First-principles data

formula & space group & method & remark & density of states within about 0.2 eV of the Fermi level [states/eV per atom] \\
\hline
N5 Nb3 Zr2 & No. 166 & revPBE & doubtful & 0.466 \\